fluorinated (-111)-oriented surface of monoclinic-phase HfO2 with fluorine at 18.3 atoms per square nanometre, one impact of a neutral 25 eV H atom, incident along the normal, aimed at a point 0.1 Å from the highest Hf atom, on a line that passes 0.54 Å from F 1.8 Å above the top and 0.10 Å from Hf at the top, slab at 0 K, depths below the host's highest atom, negative above it; r2SCAN molecular dynamics (remark: one trajectory, not a mean); depth of the projectile (at 0.1 fs): -4.54 Å; depth of the projectile (at 1 fs): -3.91 Å; depth of the projectile (at 2 fs): -3.28 Å; depth of the projectile (at 2.9 fs): -2.65 Å; depth of the projectile (at 3.9 fs): -2.03 Å; depth of the projectile (at 4.9 fs): -1.52 Å
clean Si(100) (p(2×2), buckled dimers), one impact of a neutral 50 eV Ar atom, incident at 75° from the normal, on a line that passes 1.56 Å from Si at the top and 1.55 Å from Si 0.7 Å below the top, slab at 0 K, depths below the host's highest atom, negative above it; r2SCAN molecular dynamics (remark: one trajectory, not a mean); depth of the projectile (at 132.9 fs): -3.22 Å
graphite(0001), one impact of a neutral 42 eV Ar atom, incident along the normal, on a line that passes 0.08 Å from C at the top and 1.36 Å from C at the top, slab at 0 K, depths below the host's highest atom, negative above it; r2SCAN molecular dynamics (remark: one trajectory, not a mean); depth of the projectile (at 50 fs): -0.17 Å; depth of the projectile (at 83 fs): -0.71 Å; depth of the projectile (at 96.4 fs): -1.38 Å; depth of the projectile (at 107.9 fs): -2.03 Å; depth of the projectile (at 118.8 fs): -2.64 Å; depth of the projectile (at 130.6 fs): -3.31 Å
bare Cu(111), one impact of a neutral 5 eV H atom, incident along the normal, on a line that passes 0.71 Å from Cu at the top and 1.90 Å from Cu at the top, slab at 0 K, depths below the host's highest atom, negative above it; r2SCAN molecular dynamics (remark: one trajectory, not a mean; leaves out the loss to the electrons, which may be larger); depth of the projectile (at 9.8 fs): -0.35 Å; depth of the projectile (at 11.7 fs): -0.32 Å; depth of the projectile (at 13.5 fs): -0.39 Å; depth of the projectile (at 15.9 fs): -0.66 Å; depth of the projectile (at 17.9 fs): -1.25 Å; depth of the projectile (at 19.6 fs): -1.84 Å
clean W(100), one impact of a neutral 25 eV He atom, normal incidence, impact parameters 1.65 and 1.80 Å to two top-layer W atoms, slab at 0 K, depth measured from the topmost host atom, positive inward; r2SCAN molecular dynamics (remark: one trajectory, not a mean); depth of the projectile (at 0.4 fs): -3.07 Å; depth of the projectile (at 2.3 fs): -2.42 Å; depth of the projectile (at 4.1 fs): -1.77 Å; depth of the projectile (at 6.1 fs): -1.12 Å; depth of the projectile (at 8 fs): -0.48 Å; depth of the projectile (at 10.1 fs): 0.17 Å
bare Pt(111), one impact of a neutral 6.8 eV Xe atom, incident at 30° from the normal, on a line that passes 1.38 Å from Pt at the top and 1.12 Å from Pt at the top, slab at 0 K, depths below the host's highest atom, negative above it; r2SCAN molecular dynamics (remark: one trajectory, not a mean); depth of the projectile (at 1.3 fs): -4.23 Å; depth of the projectile (at 24 fs): -3.61 Å; depth of the projectile (at 44.4 fs): -3.04 Å; depth of the projectile (at 65 fs): -2.48 Å; depth of the projectile (at 87.8 fs): -1.96 Å; depth of the projectile (at 93.5 fs): -1.88 Å
1L-MoS2, one impact of a neutral 35 eV Ar atom, at normal incidence, aiming point 0.1 Å from the center of the largest gap between surface atoms, line of incidence 1.73 and 1.87 Å from two surface S atoms, substrate at 0 K, depths relative to the highest substrate atom, positive into the substrate; r2SCAN molecular dynamics (remark: one trajectory, not a mean); depth of the projectile (at 1 fs): -3.27 Å; depth of the projectile (at 6 fs): -2.62 Å; depth of the projectile (at 11 fs): -1.97 Å; depth of the projectile (at 16.2 fs): -1.32 Å; depth of the projectile (at 21.9 fs): -0.68 Å; depth of the projectile (at 28.8 fs): -0.05 Å
restructured model of amorphous Si3N4 containing NH2 and NH, one impact of a neutral 15 eV Ar atom, incident along the normal, aimed at a point 0.1 Å from the middle of the widest gap between the top atoms, on a line that passes 1.87 Å from H 2.1 Å below the top and 0.54 Å from N 3.1 Å below the top, slab at 0 K, depths below the host's highest atom, negative above it; r2SCAN molecular dynamics (remark: one trajectory, not a mean; a learned potential made the glass); depth of the projectile (at 63.9 fs): 2.48 Å; depth of the projectile (at 91.5 fs): 2.69 Å; depth of the projectile (at 172.5 fs): 1.57 Å; depth of the projectile (at 222 fs): 0.42 Å; depth of the projectile (at 272.6 fs): -0.82 Å; depth of the projectile (at 337.5 fs): -2.53 Å